First-principles data

- HfCoSi (Pnma), +2% biaxial strain in the (010) plane: MACE-MPA-0 (machine-learned potential) E(ε) − E(0) 8.433 meV atom⁻¹, average in-plane stress (σ$_{xx}$ + σ$_{yy}$)/2 (tensile > 0) 4.478 GPa
- Bi$_3$O (#193): LDA (remark: doubtful: it includes the strain energy of another functional's geometry) formation energy -0.38 eV/atom
- NiMn (P4/mmm): WC net magnetic moment μ 0.00 μ_B/atom
- C$_7$H$_3$F$_2$N (#11), pressurized to 4 GPa: GW (G0W0 from PBE) calculated energy gap 5.28 eV
- C$_6$H$_4$N$_2$Se (#14), pressurized to 3 GPa: HSE06+D3(BJ) calculated smallest direct gap 4.050 eV
- AlGaWO$_6$ (#163): LDA direction-averaged hole mass m$_h$ (harmonic mean) 1.001 m₀
- CrIr7 (Fm-3m), +3% biaxial strain in the (111) plane, other dimensions held: r²SCAN net magnetic moment μ 0.25 μ_B/atom
- Sb$_4$N$_6$O (#58): r²SCAN formation energy 0.63 eV/atom
- SrOsFeS$_6$ (#162): PBEsol volume 18.9 A^3/atom
- Pd$_2$AuAgSn$_4$ (#164), +1% strain applied along the [0001] axis: OFR2 average DOS within approximately ±0.2 eV of the Fermi level 0.359 states/eV per atom, uniaxial stress (+ tensile, − compressive) 0.884 GPa
- Kr (R-3m), at 8 GPa: rVV10 enthalpy difference with respect to fcc -0.13 meV atom⁻¹
- ordered GaP$_{0.875}$Sb$_{0.125}$ (#121), lattice fixed to that of Ga$_8$As$_7$Sb: HSE06 calculated energy gap 1.40 eV
- TaZrCo4Mo2 (P-4m2), on the lattice of TaNbCo4Mo2: r²SCAN average DOS within approximately ±0.2 eV of the Fermi level 0.921 states/eV per atom
- ordered CuIn$_{0.5}$Ga$_{0.5}$S$_2$ (#121), pressurized to 4.5 GPa: PBEsol volume 18.5 A^3/atom
- Cr$_2$FeCo$_9$N$_3$ (#164): SevenNet-l3i5 (machine-learned potential) volume 10.3 A^3/atom
- Ni2Pd2SbAs (P4mm): HSE06 average DOS within approximately ±0.2 eV of the Fermi level 0.539 states/eV per atom
- PdAu2 (C2/m): LDA average DOS within approximately ±0.2 eV of the Fermi level 0.387 states/eV per atom
- HfTi$_4$N (#15), ε$_{biax}$ = +1.2% in the (010) plane: PBEsol volume 15.6 A^3/atom
- Mg$_2$ScBiO$_6$ (#146): MACE-MPA-0 (machine-learned potential) stiffness matrix element C44 73.67 GPa, Hill-averaged Poisson ratio 0.281, polycrystalline P-wave velocity 6.590 km s⁻¹, shear sound speed (polycrystalline) 3.639 km s⁻¹, Θ$_D$ (elastic) 526.8 K
- C$_5$H$_{12}$Cl$_2$N$_4$OZn (#2): optB88-vdW+U (remark: doubtful) electron effective mass 3.41 m₀
- AgAu5In2 (Pmm2): PBEsol calculated energy gap 0.00 eV
- BaTaCoO6 (P312): PBEsol volume 14.3 A^3/atom
- Nb3ZnIn2 (P4/mmm), at 9 GPa: r²SCAN (V − V$_0$)/V$_0$ -5.408 %
- Ca$_2$HfNbSe$_6$ (#123), lattice fixed to that of Sr$_2$HfNbSe$_6$: SOGGA power reflection coefficient at 589 nm 34.46 %, n(589 nm) 2.448, 589 nm extinction coefficient 1.747, n(193 nm) 1.575, 193 nm extinction coefficient 1.647
- PdCr$_2$Te$_4$ (#12): HSE06 (remark: not the ground state) highest spin magnetic moment among all atomic sites 3.344 Bohr magnetons
- Bi$_2$TeO$_6$ (#64): HSE06 calculated smallest direct gap 2.562 eV, median of the optical transition energies 7.892 eV
- In$_4$GaAlP$_6$ (#8): PBEsol+D3 (remark: doubtful: it includes the strain energy of another functional's geometry) formation energy -0.29 eV/atom
- ordered HgGe$_{0.5}$Si$_{0.5}$P$_2$ (#82): SCAN+rVV10 direction-averaged hole mass m$_h$ (harmonic mean) 0.176 m₀
- Ag$_3$BiSe$_4$ (#121): PBEsol average DOS within approximately ±0.2 eV of the Fermi level 0.570 states/eV per atom, energy relative to the Pc phase -23.64 meV atom⁻¹
- InSnCrCl$_6$ (#143), under +1.5% shear between [1$\bar{1}$00] and [11$\bar{2}$0]: r2SCAN+rVV10 (remark: doubtful) electron effective mass 1.63 m₀
- Cd$_2$GeSe$_4$ (#121): r²SCAN volume 28.8 A^3/atom
- PtPdNi$_3$ (#44): EAM (force field) lowest zone-center optical phonon frequency (negative if imaginary) 81.67 cm-1